First-principles data

Calculations on Ga on Si's site near the interface of pseudomorphic Si0.75Ge0.25 on Si(001) (depth 2.1 Å in Si₀.₇₅Ge₀.₂₅ from interface 1, 4 Si nearest neighbours) with TASK (remark: one site in one model; shallow levels aren't counted) yield an equilibrium defect charge state across the full band gap of Si₀.₇₅Ge₀.₂₅ of -1 e.
Calculations on a Si dangling bond (backed by two Si and one Ge, a centre of the Pb family) with added SH near the interface of SiO₂ on Si₀.₇₅Ge₀.₂₅(001) pseudomorphic to Si (d_int = 0.9 Å (in Si₀.₇₅Ge₀.₂₅, from interface #1)) with DFT (r2SCAN) (remark: one site in one model; shallow levels aren't counted; a lower structure may be missing; its depth differs with its charge) yield an equilibrium defect charge state across the full band gap of Si₀.₇₅Ge₀.₂₅ of 0.00 e.